Simulation summary

| compound | case | method | result |
|---|---|---|---|
| IM2 (aqueous Zr–O cleavage by HF2⁻, Zr(OH)F2-OZr(OH)3 cluster model of ZrO2) | 3 further explicit waters, etchant at 1 mol/L, a path on which the metal first binds the new group; at this point: with the bond whole and a new group other than water on the metal | B3LYP-D4/C-PCM | Zr-O distance (bond to the leaving group) 2.172 Å |
| second TS in the aqueous Zr-O bond-breaking reaction between HF and the Zr(OH)F2-OZr(OH)3 cluster model of ZrO2 | 3 further explicit waters, etchant at 1 mol/L, a path on which the metal first binds the new group; at this point: H transfer | B3LYP-D4/C-PCM | Zr-O distance (bond to the leaving group) 2.019 Å; magnitude of the imaginary frequency 1221 cm-1 |
| first transition state of H2O2-mediated Zr-O bond cleavage in the ZrO2 cluster model Zr(OH)3-OZr(OH)3 in water, keeping the O-O bond of H2O2 intact | 3 further explicit waters, etchant at 1 mol/L, a path on which the metal first binds the new group; at this point: Zr-O forms | B3LYP-D4/C-PCM | Zr-O distance (bond to the leaving group) 2.189 Å; magnitude of the imaginary frequency 99 cm-1 |
| Zr(OH)F2–OZr(OH)3 in an aqueous environment | before any attack on the bond shown by the dash | B3LYP-D4/C-PCM | Zr-O distance (bond to the leaving group) 1.943 Å |
| fifth transition state in the aqueous cleavage of the Zr-O bond of Zr(OH)3-OZr(OH)3 (a cluster model of ZrO2) by H3PO4 | no further explicit waters, etchant at 1 mol/L, a path on which the metal first binds the new group; at this point: Zr-O breaks | B3LYP-D4/C-PCM | Zr-O distance (bond to the leaving group) 3.132 Å; magnitude of the imaginary frequency 69 cm-1 |